Sc2AlIn3N6 (space group P31m) | WC (remark: doubtful: it includes the strain energy of another functional's geometry) | ΔH_mix relative to AlInN2 (P3m1) and ScInN2 (P3m1): -3.568 meV per atom